Calculated properties

AgNiF4 (space group P2/c); r2SCAN+U; crystallographic density Dx: 5.26 g cm⁻³; energy above the lowest-energy combination of other phases: 43 meV/atom
Cs4Ag4Te3Cl2 (space group #156); r2SCAN meta-GGA; crystallographic density Dx: 5.10 g cm⁻³; energy above the lowest-energy combination of other phases: 29 meV/atom; cohesive energy (E_coh): 2.89 eV atom⁻¹
NaMnGe2O6 (space group C2/c); r2SCAN+U+rVV10; crystallographic density Dx: 4.64 g cm⁻³; energy above the lowest-energy combination of other phases: -5 meV/atom
Cs2PtSn (space group Cmcm); r2SCAN meta-GGA; crystallographic density Dx: 5.42 g cm⁻³; cohesive energy (E_coh): 2.83 eV atom⁻¹; DOS at EF: 0.677 per eV per atom
LiAuF4 (space group P4/mcc); r2SCAN meta-GGA; crystallographic density Dx: 4.93 g cm⁻³; energy above the lowest-energy combination of other phases: 111 meV/atom; cohesive energy (E_coh): 3.22 eV atom⁻¹
CsAuTe2 (space group #127); r2SCAN+rVV10; crystallographic density Dx: 6.45 g cm⁻³; energy above the lowest-energy combination of other phases: -18 meV/atom; cohesive energy (E_coh): 3.03 eV atom⁻¹
pyrite-type NiSe2 (space group #205); r2SCAN meta-GGA; crystallographic density Dx: 6.55 g cm⁻³; energy above the lowest-energy combination of other phases: -40 meV/atom; cohesive energy (E_coh): 3.56 eV atom⁻¹; vs experiment: density = 6.7948 g/cm³ (300 K)
CrVF5 (space group #15); DFT (PBE); crystallographic density Dx: 3.69 g cm⁻³; energy above the lowest-energy combination of other phases: 121 meV/atom; cohesive energy (E_coh): 4.72 eV atom⁻¹
CoSnF7 (space group #63); r2SCAN meta-GGA; crystallographic density Dx: 4.28 g cm⁻³; energy above the lowest-energy combination of other phases: 1 meV/atom; cohesive energy (E_coh): 3.99 eV atom⁻¹
La7Ni2B4C7 (space group #139); r2SCAN meta-GGA; crystallographic density Dx: 6.16 g cm⁻³; cohesive energy (E_coh): 6.13 eV atom⁻¹; DOS at EF: 0.29 per eV per atom
MnCrO4 (space group #14); r2SCAN+U; crystallographic density Dx: 5.05 g cm⁻³
Sr2HoOsO6 (space group I4/m); r2SCAN meta-GGA; crystallographic density Dx: 7.59 g cm⁻³; energy above the lowest-energy combination of other phases: 8 meV/atom
KNiFeF6 (space group P42/mmc); r2SCAN+U; crystallographic density Dx: 3.62 g cm⁻³; energy above the lowest-energy combination of other phases: 27 meV/atom
NaUOsO6 (space group P21); r2SCAN meta-GGA; crystallographic density Dx: 7.48 g cm⁻³; cohesive energy (E_coh): 5.75 eV atom⁻¹
Re2Fe3Si (space group #194); r2SCAN meta-GGA; crystallographic density Dx: 12.89 g cm⁻³; cohesive energy (E_coh): 5.72 eV atom⁻¹; DOS at EF: 0.61 per eV per atom
Tl2Hf(BO3)2 (space group #166); r2SCAN+rVV10; crystallographic density Dx: 7.67 g cm⁻³; energy above the lowest-energy combination of other phases: -6 meV/atom; cohesive energy (E_coh): 6.24 eV atom⁻¹